compound  space group  case  theory  remark  result
orthorhombic NdZn₂ (1 0 1)  #74  Nd termination above Nd  r²SCAN  -  work function 2.64 eV
ZnNi9O10  P-1  (101) surface, ending in 2 O (out of Ni2O2) over 2 Ni (out of Ni2O2), Ni2O2 and ZnNiO2, from the bulk band edges  r²SCAN+U  -  ionization potential 7.37 eV
orthorhombic HgZn₃Te₄ (1 0 0)  #31  HgZnTe₂ termination above Te, from the bulk band edges  HSE  -  ionization potential 5.41 eV
Ca2PtO4  Pbam  (100) surface, ending in O over O and Ca, from the bulk band edges  HSE  -  ionization potential 5.81 eV
tetragonal SrAu₂O₄ (1 0 1)  #88  a half layer of Au termination above Sr  r²SCAN  -  surface energy 1.71 J/m2
Y2IrIn8  P4/mmm  (100) surface, ending in 5 In over Y2IrIn3  r²SCAN  -  work function 4.35 eV
monoclinic Sb₂S₃  #12  Cl on the S site, site 4i at 0.43 0 0.15  r²SCAN+rVV10 with HSE06 band edges  -  emission width at 300 K (hole capture at charge -1) 0.46 eV
monoclinic HfZrO₄  #7  F-vacancy pair (F_O–V_Zr), an ordered alloy  PBE0  F_O–v_Zr can rearrange into a lower defect; v_Zr can rearrange into a lower defect  binding energy (positive if they attract) (F_O(+1) + v_Zr(-2) → F_O–v_Zr(-1)) 1.12 eV; binding energy (positive if they attract) (F_O(+1) + v_Zr(-4) → F_O–v_Zr(-3)) 1.59 eV
zinc-blende InP  F-43m  Fe on In's site  r²SCAN+rVV10 with HSE06 band edges  -  zero phonon line (hole capture at charge -1) 0.92 eV; relaxation energy (hole capture at charge -1) 0.11 eV; emission peak if radiative (hole capture at charge -1) 0.81 eV; emission width at 300 K (hole capture at charge -1) 0.18 eV
wollastonite (CaSiO₃)  #2  P on the Si site, site 2i at 0.23 0.11 0.31  r²SCAN with HSE06 band edges  -  unpaired electrons (charge +1) 0.00; unpaired electrons (charge 0) 1; unpaired electrons (charge -1) 0.00
GdV0.5Al0.5O3  Pnma  random alloy  r²SCAN+U  -  mean sizes of spin moments in atomic spheres (Gd) 6.85 μB; mean sizes of spin moments in atomic spheres (V) 1.48 μB
tetragonal TaNb₅Sb₂ (0 0 1)  #115  a half layer of Nb termination above Nb₂Sb  r²SCAN  -  tensile surface stress averaged over directions 2.6 N/m
KSbO3-type La₃Ir₃O₁₁  -  dilute Al dopant  r²SCAN  it replaces Ir  heat of solution at saturation 1.06 eV; change of volume -4.4 Å³ per solute atom
tetragonal InAlN₂  #122  N self-interstitial, in equilibrium with the phases into which the crystal would decompose  r²SCAN with HSE06 band edges  further charges may be stable  formation energy with Fermi level in mid gap 3.48 eV
tetragonal Ba₂Mn₂OSe₂F₂ (1 0 1)  #139  MnO termination above Ba, from the bulk band edges  r²SCAN  -  electron affinity 1.60 eV
EuPt2Si2  P4/nmm  -  r²SCAN  -  formation energy -1.07 eV/atom